First-principles data

With DFT (PBEsol), we obtain for Sr4Zn2SbAsBi2 in Cm (remark: doubtful: the cell and its end members may not have kept one structure) an energy of mixing from Sr2ZnAsBi and Sr2ZnSbBi in the Cmc21 structure of 10.85 meV/atom.